At the r²SCAN+rVV10 with HSE06 band edges level, the Fe_i defect in alpha-MoTe2 (remark: a lower state may be missing; less sure for a partly filled d or f shell) shows a donor level (0/+1) above Ev of 0.63 eV and a donor level (0/+1) below Ec of 0.56 eV.

According to r²SCAN+rVV10, the etch step CHF3(g) → CHF2 (on 1 O) + F (on 1 Ga), with the surface's O-Ga parted (CHF3 breaking its C-F bond) on bare a-InGaZnO4 slab (1.16 nm² cell) (remark: one patch of a glass that a learned potential made) has a r(F-C) at the TS, bond broken of 2.23 Å and a minimum possible magnitude of the TS imaginary frequency of 379 1/cm.

At the DFT (r2SCAN) level, an O vacancy holding one H in amorphous In-La oxide (In:La = 5:1) (charge +1, with H bonded to In at 1.97 Å, In at 2.12 Å, and 2.64 Å from the nearest O) (remark: a learned potential made the glass; this method's wavenumbers just missed their lab check) shows a highest hydrogen mode frequency, harmonic of 1212 1/cm and a QB(H) of -0.53 e.

At the rev-vdW-DF2 level, an ordered monolayer of the alkyne C8H6 (R-C≡CH → RCC* + ½ H2, R = phenyl) on unmodified iridium (111) (3.93 molecules per nm², 2 per cell) (remark: this kind of calculation missed its lab check) shows a ML thickness (top atom of uncoated substrate to top atom of film, leaving out H) of 6.0 Å.

According to DFT (r2SCAN), the N_O-Sr_Hf associate in ordered Hf0.5Zr0.5O2 (space group Pc) (polar orthorhombic phase, Hf and Zr in alternate (001) planes, charge -1, on the O site with 2 Hf at 2.12 to 2.24 Å and 2 Zr at 2.15 to 2.26 Å, atom: N with 1 O at 1.53 Å, 1 Hf at 2.12 Å, 2 Zr at 2.12 to 2.37 Å and 1 Sr at 2.53 Å, part of the defect) has a N Bader charge q (ground state) of -0.95 e.

According to rev-vdW-DF2, the reaction Ru(Me-amd)2(CO)2* → Ru(Me-amd)2(CO)* + CO* on Ru(0001) precovered with 5.0 O per nm² (1.59 nm² cell, Me-amd: N,N'-dimethylacetamidinate) has a stretched Ru-C bond length in the TS geometry (bond breaking) of 2.71 Å, a magnitude of the TS imaginary frequency with the slab atoms held fixed of 228 1/cm, a net charge on the adsorbate at the saddle point (Bader partitioning) of -0.75 e and a ΔZPE‡ (forward) of -0.04 eV.

According to PBEsol on r²SCAN geometries, diffusion of the Be_N-V_N complex in tetragonal TiTaN2 (space group I41/amd) (an ordered alloy) (remark: the same calculation in r2SCAN missed its lab check) has an extrinsic diffusion activation energy (fixed vacancy concentration) of 1.88 eV.

At the r²SCAN+rVV10//rev-vdW-DF2 level, cyclo[CH2CH2CH2CH2CH2CH2CH2CH] adsorbed on Pt(111) (remark: the same calculation in rev-vdW-DF2 missed its lab check) shows a ΔEf [CH4(g)/H2(g) reference] of 5.51 eV.